Simulation summary

amorphous Si24K8.4Ca7.6O59.9 by r2SCAN+rVV10 (remark: a learned potential made the glass; the cells have voids; this method failed its lab check; its conductivities tend to be low) → κ at 300 K in the Allen-Feldman model 0.668 W m-1 K-1, thermal diffusivity α at 300 K 0.374 mm²/s
amorphous Si24.5B13.2O49.2N13.1 by r2SCAN+rVV10 (remark: a learned potential made the glass; the cells have voids) → clamped-ion relative permittivity 2.46, static dielectric constant 4.32